Calculated properties

CaRuPd₂Ga₄ in R-3m
functional: hybrid DFT (HSE06)
average DOS within approximately ±0.4 eV of the Fermi level: 0.297 states/eV per atom

AgZn₄ in C2/m, (001) surface plane, 11.6 Å slab
functional: HSEsol
average DOS within approximately ±0.2 eV of the Fermi level: 0.209 states/eV per atom

MnCu₃Al₆ in P3m1, (11-20) surface plane, 6.1 Å slab
functional: hybrid DFT (HSE06)
work function Φ: 4.49 eV

NiBi₂PtO₆ in R3, neutral O vacancy defect (3-fold site), calculated in a cell of 30 atoms
functional: hybrid DFT (HSE06)
average outward relaxation of the first-neighbor shell around the defect: -0.045 angstrom
max. displacement of host atoms: 0.256 angstrom

In₅AlPSb₅ in P1, Ga substituting for In (site 2 of 5), 1 of 20 replaced
functional: PET-OMAD-S+D3(BJ) (machine-learned potential)
substitution energy: 0.01 eV

cubic Laves phase NbCr₂, As substituting for Cr, 1 of 16 replaced
functional: DFT (PBEsol)
substitution energy: -1.38 eV

ordered Hg₀.₂₅Zn₀.₇₅S in P-43m, Ag substituting for Hg, 1 of 4 replaced
functional: hybrid DFT (HSE06)
substitution energy: 1.50 eV

BaMoO₄ in P2₁/m, (001) surface plane, 14.9 Å slab
functional: HLE17
valence band maximum below the vacuum level: 7.17 eV

Rh₃Pt₁₃ in Amm2
functional: DFT (LDA)
average DOS within approximately ±0.4 eV of the Fermi level: 1.599 states/eV per atom

SrMg₂Pt in Cmcm
functional: DFT (r2SCAN)
average volume per atom: 24.9 A^3/atom

V in Pm-3n, (001) surface, 8.9 Å film
functional: DFT (PBEsol)
average DOS within approximately ±0.2 eV of the Fermi level: 1.518 states/eV per atom

Ba₂Cu₄Zn₅ in C2/m, (100) surface plane, 10.2 Å slab
functional: DFT (r2SCAN)
surface energy σ: 1.00 J/m²

Mg₂SiO₄ in Fddd, (001) surface plane, 5.4 Å slab
functional: DFT (r2SCAN)
conduction band minimum below the vacuum level: 3.16 eV

dittmarite-type KH₂NiPO₅, (100) surface plane, 11.0 Å slab
functional: hybrid DFT (HSE06)
conduction band minimum below the vacuum level: 2.20 eV

Nb₄RhPt₃ in P4/mmm, Zr substituting for Nb (next to 4 Nb and 8 Pt), 1 of 16 replaced
functional: DFT (r2SCAN)
remark: doubtful
substitution energy: -0.41 eV

MgMo₂Si₂ in P4/mbm, Ta substituting for Mo, 1 of 12 replaced
functional: HISS
average DOS within approximately ±0.4 eV of the Fermi level: 0.125 states/eV per atom